Calculated properties

GW (G₀W₀@PBEsol) run on zinc metastannate (ZnSnO₃) (Pnc2, No. 30), neutral missing O atom (site 4 of 4), 40-atom host supercell finished: computed widest gap near the Fermi level = 2.249 eV, computed gap between filled and empty levels = 2.249 eV; vs expt.: ZnSnO3 (phase not stated): band gap 3.5 eV (1e+20 carriers per cm³)
PBEsol+D3 run on HgGeF6 (R-3), S substituting for F, 1 in 24 finished: net spin moment of the cell = 1 μB, largest spin moment on one atom = 0.480 μB
optB88-vdW run on Ni₃GeSi₂, slab model of the (001) surface, approximately 8 Å in thickness, {101}-oriented with respect to the parent tetragonal axes finished: computed band gap = 0.00 eV
PBEsol run on Fe-Pd-Ni compound Fe₄Pd₃Ni (C2/m, No. 12) finished: bulk modulus = 197 GPa
HSE06+D3(BJ) run on plutonium tribromide (PuBr₃) (Cmcm, No. 63) finished: largest spin moment on one atom = 4.815 μB
r2SCAN run on zirconium vanadium nitride (Zr₄V₃N₇) (R3m, No. 160), S dopant on a N site (site 7 of 7), 4.76% S doping (remark: doubtful) finished: lattice constant c = 52.89 Å, mean distance from the doped site to its 6 nearest neighbours = 2.515 Å
HSE12s run on Mg-Zr-Mo compound MgZr₂Mo (P4/mmm, No. 123) finished: density of states within about 0.2 eV of the Fermi level = 0.777 states/eV per atom, mean Fermi velocity = 3.651 10⁵ m/s
r2SCAN run on cesium barium thorium sulfide (Cs₂BaThS₄) (P2/m, No. 10), neutral missing Ba atom, 32-atom supercell, referenced to the pure elements finished: formation energy = 8.00 eV
r2SCAN run on Sc6SiAs2Se3 (C2/m), neutral As vacancy, 36-atom cell finished: mean outward shift of the defect site's first shell of neighbours = 0.072 Å, largest shift of a host atom = 0.086 Å
HSEsol run on Y4ScAg5 (P4/mmm), (101) surface, 10.3 Å film (remark: doubtful: it includes the strain energy of another functional's geometry) finished: surface energy = 1.42 J/m²
HLE17 run on ordered CsCl₀.₇₅Br₀.₂₅ (I4/mmm, No. 139), (100) surface, thickness t = 10.5 Å finished: computed smallest direct gap = 5.644 eV
PBEsol run on Ti3Rh2Au (P4/mmm), Nb substituting for Ti (next to 8 Rh and 4 Ti), 1 in 12 (remark: doubtful) finished: substitution energy = 0.97 eV
PBEsol run on Mn-Pt-Sn compound Mn₂Pt₉Sn (P4/mmm, No. 123) finished: density of states within about 0.4 eV of the Fermi level = 0.719 states/eV per atom, spin polarisation near the Fermi level = 30.03 %, largest spin moment on one atom = 3.747 μB
r2SCAN run on cesium manganese bismuth chloride (CsMnBiCl₆) (P312, No. 149), neutral missing Cl atom, 27-atom host supercell (remark: doubtful) finished: net spin moment of the cell = 14 μB
HSE06 run on ordered In₀.₅Al₀.₅Se (Cc, No. 9), neutral missing Al atom, 32-atom supercell, referenced to the pure elements (remark: doubtful: it includes the strain energy of another functional's geometry) finished: formation energy = 2.45 eV
r2SCAN run on PdTi2Ge2 (P4/mbm), (100) surface, 9.6 Å film finished: density of states within about 0.2 eV of the Fermi level = 0.889 states/eV per atom